Nb12Ga3Ge (space group Pmmm)
functional: DFT (r2SCAN)
C<sub>abs</sub>/V of a small sphere in water (400–700 nm): 11 μm²/μm³
C<sub>abs</sub>/V of a small sphere in water (700–1350 nm): 4.6 μm²/μm³